Relaxed structures from a DFT study of the etch step *Zn + *OH + HCl(g) → *Zn-Cl + H2O(g) (HCl turning OH into H2O, with its Cl going to Zn; once the site has reacted with 1 HCl) on bare amorphous InGaZnO4

They can include metastable forms and reference structures, such as a clean host or a free molecule. Learned potentials proposed many of the starting structures, and made any amorphous part.

A slab (Cl2Ga12H6In12O50Zn12), relaxed in r2SCAN+rVV10 with the first 49 atoms held:
94
Lattice="10.829 0 0 0.3179 10.7511 0 0 0 25" pbc="T T F"
H 6.159 1.301 6.038
H 9.985 6.903 6
O 6.706 1.677 6.732
H 1.831 8.44 6.737
O 10.09 6.826 6.95
O 8.868 9.608 7.05
H 6.772 5.285 7.134
O 2.513 8.651 7.381
H 3.297 10.146 7.561
Zn 3.717 7.121 7.902
Zn 6.086 3.032 8.03
O 6.423 4.947 7.963
O 2.601 5.678 8.016
In 7.698 0.346 8.124
Zn 0.766 6.134 8.088
Ga 9.493 8.29 8.071
O 3.888 10.652 8.162
O 5.386 7.717 8.442
O 4.489 2.702 9.114
O 0.259 7.92 9.051
O 1.716 3.176 9.243
Zn 1.709 9.127 9.236
Ga 4.83 9.322 9.173
O 7.258 2.042 9.269
In 2.622 1.39 9.402
H 9.552 5.044 9.396
O 10.501 5.272 9.447
O 6.345 10.305 9.376
O 8.415 7.617 9.45
In 3.377 4.463 9.578
In 6.727 6.307 9.645
O 9.246 10.389 9.787
O 0.994 0.127 9.881
O 3.435 8.629 10.243
In 5.629 1.426 10.6
O 8.09 4.944 10.619
O 4.987 5.459 10.582
Ga 10.218 0.599 10.681
O 9.913 2.411 10.734
Zn 8.079 2.971 10.749
In 10.23 7.105 10.838
In 7.68 9.351 10.783
In 0.573 3.853 10.89
O 3.678 0.929 11.12
O 2.184 5.177 11.183
Zn 4.381 7.154 11.381
O 6.287 7.765 11.385
O 6.467 2.804 11.964
Zn 2.419 8.977 11.968
O 6.567 0.082 12.004
O 0.598 8.432 11.959
O 10.41 5.469 12.185
O 8.837 8.266 12.156
Zn 5.658 4.546 12.304
O 1.512 2.468 12.397
Ga 8.689 4.948 12.437
O 9.929 0.307 12.507
Ga 2.928 1.265 12.766
O 3.234 7.344 12.925
Ga 7.094 7.507 13.129
Ga 10.189 9.244 13.082
In 2.323 5.452 13.228
O 7.157 5.629 13.188
O 2.757 10.316 13.273
In 10.637 2.033 13.528
O 8.993 3.365 13.488
O 4.199 4.574 13.577
In 6.428 1.223 13.673
O 4.345 1.67 13.873
O 5.716 8.411 14.215
Zn 3.817 8.482 14.443
O 8.291 7.921 14.531
Ga 4.578 3.281 14.83
O 1.139 4.74 14.76
O 10.659 9.652 14.797
O 6.437 3.006 14.886
Zn 1.778 10.462 14.974
O 1.072 1.556 15.089
Ga 8.07 3.701 15.104
O 7.536 10.699 15.183
Ga 6.95 8.984 15.471
O 8.815 5.189 15.805
O 2.52 8.882 15.755
Zn 9.339 10.605 15.917
Ga 10.749 5.24 16.129
In 1.807 3.138 16.245
Ga 8.615 7.041 16.151
Zn 0.774 8.463 16.321
Cl 9.143 2.162 16.381
O 3.771 3.255 16.401
O 10.445 7.004 16.471
O 7.381 8.069 16.983
O 0.484 4.107 17.377
Cl 10.496 9.957 17.783
